First-principles data

monoclinic hafnium dioxide, Cd replacing Hf, charge -1, spin 1/2, about C1 symmetry, nucleus: Hf with 7 O at 1.98 to 2.31 Å, 4.69 Å from the atom with the most spin | HSE (remark: this charge is never the stable one; the isotropic part lacks core polarization) | smallest-magnitude principal value of the ¹⁷⁷Hf hyperfine tensor: 7.08 MHz | ¹⁷⁷Hf A-tensor eigenvalue of intermediate magnitude: 7.17 MHz | ¹⁷⁷Hf HFC principal value Aii (greatest in magnitude): 10.7 MHz